r2SCAN gives schafarzikite-type MgSb<sub>2</sub>O<sub>4</sub> a slope of E<sub>g</sub>(T) at room temperature of -0.45 meV/K, an energy gap shift due to zero-point motion of -306 meV, a band gap renormalization at room temperature of -381 meV, a change in band gap from 0 to 300 K of -75 meV and an isotropic average of the electronic dielectric tensor of 4.20.
r2SCAN predicts that BaSr<sub>2</sub>PbF<sub>8</sub> (space group No. 139) has a slope of E<sub>g</sub>(T) at room temperature of -2.20 meV/K, an energy gap shift due to zero-point motion of -921 meV, a band gap renormalization at room temperature of -1285 meV, a change in band gap from 0 to 300 K of -364 meV and an isotropic average of the electronic dielectric tensor of 2.40.
r2SCAN predicts that GaAl<sub>7</sub>N<sub>8</sub> (space group No. 8) has an electron-phonon contribution to the band gap temperature coefficient at room temperature (fixed lattice) of -0.40 meV/K, a zero-point vibrational correction to the bandgap without lattice expansion of -352 meV and a phonon-induced band gap shift at room temperature (fixed lattice, including zero-point motion) of -408 meV.
r2SCAN predicts that Ga3AlN4 (space group Cm) has an implicit (volume expansion) part of the temperature derivative of the energy gap at room temperature of -0.10 meV/K, a zero-point lattice expansion (ZPLE) contribution to the band gap ZPR of -60 meV and a thermal expansion (TE) correction to the static-lattice bandgap at room temperature of -73 meV.